Computed values

1. SrCa2(O2)3 [P-62m]: DFT (r2SCAN) formation energy -2.0 eV atom⁻¹
2. Na6Si2O6(O2) [P1]: DFT (r2SCAN) formation energy -2.2 eV atom⁻¹
3. copper dibromide [C2/m]: r²SCAN+D4 formation energy -0.4 eV atom⁻¹; vs experiment: formation enthalpy = -141.8 kJ/mol, or -0.4899 eV/atom (298.15 K)
4. spinel trihafnium tetranitride: DFT (PBE) formation energy -1.6 eV atom⁻¹
5. K2MoBr2Cl4 [I4/m]: r²SCAN+U+rVV10 formation energy -1.6 eV atom⁻¹
6. F6HfTl2 [P-3m1]: hybrid DFT (HSE06) formation energy -3.0 eV atom⁻¹
7. Ca2RuH4 [I4/mmm]: r²SCANh formation energy -0.6 eV atom⁻¹
8. Br3RbV [C2221]: r²SCAN+rVV10 formation energy -1.6 eV atom⁻¹
9. HfIr [P21/m]: DFT (r2SCAN) formation energy -1.0 eV atom⁻¹; vs experiment: HfIr (phase not stated): formation enthalpy = -196.1 kJ/mol, or -1.016 eV/atom (crystal structure not reported)
10. NaPZn [P4/nmm]: LAK formation energy -0.5 eV atom⁻¹
11. Cu2Sn2Th [P4/nmm]: DFT (r2SCAN) formation energy -0.4 eV atom⁻¹
12. AcO4Pa [P4/mmm]: DFT (r2SCAN) formation energy -3.9 eV atom⁻¹